Simulation summary

Task: estimate the r2SCAN+rVV10 result for a Ru interstitial in GaSb (remark: the guest may have taken a host atom's site).
Answer: d$_{min}$(Ru–Ga), q = +1 2.43 Å